Within r2SCAN ΔSCF on r2SCAN+rVV10 geometries, a surface Si atom (bonded to 3 Ge, and to Mg of the adsorbate; 0.1 Å above the adsorbate-free surface's top heavy atom) beside the adsorbed product of the step Si-H* + MgCp2 → Si-Mg(C5H5)* + CpH on Si0.5Ge0.5(100)-(2×1), with one H on each dimer atom (coverage 0.82 per nm²) (remark: its lab check passed, but had no case like this; one random arrangement of the alloy; the product may have lower forms) is found to have a Si 2p3/2 BE (vs. E_vac of the adsorbate-free surface, one-point calibration to experiment) of 103.63 eV, a Si 2p3/2 CLS relative to the substrate component of -0.32 eV, a Si 2p3/2 BE shift from the substrate line (initial-state part only) of -0.31 eV and a final-state contribution to the Si 2p3/2 core-level shift relative to the substrate peak of -0.01 eV.
The recoil ejection of Br from the surface of initially bare Ge(100), with buckled dimers (p(2×2)), then modified (added Br: 1.6 per nm²) (kick along the outward normal to the Br atom, which has 1 Br-Ge bond to the surface and is outermost, 1.28 nm² cell at 0 K, one trajectory after a recoil of 3.845 eV) was studied in r2SCAN molecular dynamics, where its magnetisation integrated within the Br's atomic spheres at t = 17.36 fs equals 0.00 Bohr magnetons, its magnetisation integrated within the Br's atomic spheres at t = 38.43 fs equals 0.00 Bohr magnetons, its magnetisation integrated within the Br's atomic spheres at t = 64.27 fs equals 0.00 Bohr magnetons, its magnetisation integrated within the Br's atomic spheres at t = 91.04 fs equals 0.00 Bohr magnetons and its magnetisation integrated within the Br's atomic spheres at t = 133.04 fs equals 0.42 Bohr magnetons.
A La-on-Hf substitution neighboring an O vacancy defect (LaHf–VO) in HfSiO₄ [I4₁/amd, tetragonal] (charge 0, spin 1/2, about Cs symmetry, nucleus: O with 1 Si at 1.61 Å, 1 Hf at 2.16 Å and 1 La at 2.31 Å, 5.65 Å from the atom with the most spin) was studied in HSE06 (remark: this charge is never the stable one), where its ¹⁷O A_iso equals -6.51 MHz, its anisotropic part b of the ¹⁷O hyperfine interaction (A∥ = a_iso + 2b) equals -0.79 MHz, its nuclear quadrupole coupling constant of ¹⁷O equals -2.86 MHz, its electric field gradient asymmetry parameter equals 0.48, its Voronoi spin population of the atom equals 0.005 electrons and its s-projected spin magnetization within the atom's PAW sphere equals 0.001 electrons.
V_OH defect (one H inside an O vacancy) in a-In-W-Zn-O with In:W:Zn = 3:1:2 (mean over sites) was studied in r2SCAN + transition-state theory (remark: a learned potential made the glass; not checked against measurements), where its log10 hopping rate [s⁻¹], metal-bound H to OH, lowest-Ea hop, charge state +1, 100 °C equals 0.5, its log10 hopping rate [s⁻¹], metal-bound H to OH, lowest-Ea hop, charge state +1, 250 °C equals 4.0 and its log10 hopping rate [s⁻¹], metal-bound H to OH, lowest-Ea hop, charge state +1, 400 °C equals 6.1.
An interstitial H atom (Hᵢ) in distorted-rutile NbO₂ [I4₁/a, tetragonal] was studied in DD-RSH-CAM (remark: a lower state may be missing; a further charge may be stable; not checked against measurements), where its highest thermodynamically stable charge state equals 1 e and its minimum stable charge state equals 0.00 e.
Within LAK on r2SCAN geometries, an O atom (bonded to 3 Ga at 1.83 to 1.89 Å) in amorphous Ga-Zn-O with Ga:Zn = 1:1 (defect-free, quenched sample 7) (remark: such values missed their lab check; a learned potential made the glass) is found to have a ¹⁷O C_Q of 4.61 MHz.
Within HSE06 on r2SCAN+rVV10 geometries, monoclinic P21/c Hf₀.₅Zr₀.₅O₂ co-doped with Al (6.25%) and Ta (6.25%) on the cation sublattice (clamped to the polar phase's (001) plane at +2% biaxial strain, in its own lowest orientation, one quasi-random Hf14Zr14Al2Ta2O64 cell) (remark: not checked against measurements) is found to have a calculated electronic band gap (counting any defect levels) of 5.21 eV.
A Ta-on-Hf substitution neighboring a Zr-on-Hf substitution (TaHf–ZrHf) in monoclinic HfO₂ [P2₁/c, monoclinic] (charge 0, spin 1/2, about C1 symmetry, nucleus: Hf with 7 O at 2.05 to 2.25 Å, 4.04 Å from the atom with the most spin) was studied in PBEsol on HSE06 geometries (remark: hardly checked against measurements for such a metal; the isotropic part lacks core polarization), where its isotropic hyperfine coupling constant of ¹⁷⁷Hf equals 7.22 MHz and its ¹⁷⁷Hf dipolar HFC A_dip (A∥ = A_iso + 2A_dip) equals 0.63 MHz.
Within rev-vdW-DF2, an ordered monolayer of the phosphonic acid C7H9O3P (R-PO(OH)2 → RPO3H* + H*, R = benzyl, H* on a surface anion) on TiO₂ (anatase, (101) surface, no adsorbates) (5.17 molecules per nm², 2 per cell) (remark: protons moved, so the layer isn't quite the equation's product) is found to have an average number of molecule–surface bonds of 1 per molecule and an average distance from the adsorbate's O to the surface Ti atoms it is bonded to of 2.04 Å.
A Ga atom (bonded to 4 O; 3.47 Å from the defect) at an O vacancy holding one H (charge +1; as H on metal; the missing O was bonded to 3 Ga; nearest metals Ga at 1.6 Å, Ga at 2.7 Å, Ga at 3.2 Å, Ga at 3.4 Å and Zn at 3.4 Å) in amorphous Ga-Zn-O with Ga:Zn = 2:1 was studied in LAK on r2SCAN geometries (remark: such values missed their lab check; a learned potential made the glass; the sign means little, as η is near 1), where its NQCC C_Q for Ga-71 equals 13.9 MHz.
Within RPBE//r2SCAN+rVV10, the reaction O-WCl4* + H2 → O-WHCl3* + HCl (co-reactant's ligand exchange; following O-H* + WCl5 → O-WCl4* + HCl; the grafted W is bonded to one O and one OH of the surface) on α-cristobalite SiO₂(101) with 4.9 Q3 silanols (single Si-OH) per nm² (1.63 nm² cell) (remark: not checked against measurements) is found to have a pre-reaction adsorption energy, negative when bound of 0.02 eV, a reaction energy from separated reactants to separated products of 0.36 eV, an energy of the separated products relative to the separated reactants, at the best site found of 0.70 eV, a ΔE_rxn from the separated reactants to the adsorbed products, prior to desorption of 0.68 eV and a ΔE_des of the gaseous product of -0.32 eV.
An O atom (bonded to 1 In and 2 Ga; 2.94 Å from the defect) at interstitial H (charge +1; as a hydroxyl; nearest metals Ga at 2.5 Å, Ga at 2.5 Å, Ga at 2.8 Å, Ga at 2.8 Å and In at 3.0 Å) in a-InGaZnO (In:Ga:Zn = 1:4:1) was studied in r²SCAN (remark: not checked against measurements; a learned potential made the glass; without the cell's charged background, about 0.2 eV higher per unit of positive charge; with the core hole its sign may differ), where its initial-state ΔBE(O 1s) vs. the O mean in the defect-free film equals -0.08 eV and its defect-induced initial-state shift in the O 1s binding energy of the same atom equals 0.03 eV.